With PBEsol on HSE06 geometries, we obtain for a Hf-site vacancy next to a Si substitutional on Hf in baddeleyite-type hafnia (charge -3, spin 1/2, about C1 symmetry, nucleus: Hf with 7 O at 2.04 to 2.24 Å, 2.21 Å from the atom with the most spin) (remark: the isotropic part lacks core polarization) an isotropic hyperfine coupling constant of ¹⁷⁷Hf of -16.2 MHz and a ¹⁷⁷Hf dipolar HFC A_dip (A∥ = A_iso + 2A_dip) of -0.43 MHz.